[r2SCAN+D3(BJ)] Ca4Mg4SeSTe6 [Pm] (remark: doubtful: it includes the strain energy of another functional's geometry): mixing energy relative to Mg₈SeSTe₆ and Ca₈SeSTe₆ in the Pm structure = 38.01 meV per atom